* La$_2$Ir$_2$Al in C2/c, #15: r²SCAN abs. cross section per particle volume (small sphere in water, 400–700 nm) 13 μm²/μm³, abs. cross section per particle volume (small sphere in water, 700–1350 nm) 5.1 μm²/μm³
* K$_2$UTiO$_6$ in Fm$\bar{3}$m, #225: r²SCAN 3p-projected electron count per K site in the occupied bands 5.9, DOS-weighted average of E − E$_{VBM}$ over occupied K 3p states -11.26 eV, 6d-projected electron count per U site in the occupied bands 1.8, DOS-weighted average of E − E$_{VBM}$ over occupied U 6d states -3.01 eV, 5f-projected electron count per U site in the occupied bands 2.5, DOS-weighted average of E − E$_{VBM}$ over occupied U 5f states -1.96 eV
* ZrW2 in Fd-3m: r²SCAN 4d-projected electron count per Zr site in the occupied bands 3.0, band center ε_4d − E$_F$ of occupied Zr states -1.70 eV, 5d-projected electron count per W site in the occupied bands 5.0, band center ε_5d − E$_F$ of occupied W states -2.30 eV
* CaU$_2$O$_6$ in Immm, #71: r²SCAN+U magnitude of the U spin magnetic moment with spin-orbit coupling 0.82 μB
* CaMgSi2P4 in I-4: r²SCAN shifted to the HSE06 gap index of refraction at 589 nm for light polarized perpendicular to the c-axis 3.29, refractive index at 589 nm for light polarized along c 3.20
* YIn$_2$GaS$_6$ in C2/c, #15: r²SCAN+rVV10 electron mass parallel to the b-axis 0.60 m0, electron effective mass m$_e$* at 4° to [10$\bar{1}$] 0.76 m0, electron effective mass along a direction 28° from the reciprocal axis c* 1.3 m0
* SrBr$_3$ in Pmmn, #59: HSE06 calculated E$_{gap}$ 0.0 eV
* TlPd2Se3 in P-3m1: r²SCAN pressure derivative of the band gap -308 meV/GPa, calculated ∂E$_g$/∂(ln V) 7.53 eV, calculated V(∂E$_g$^dir/∂V) 3.66 eV, bulk modulus B 24.5 GPa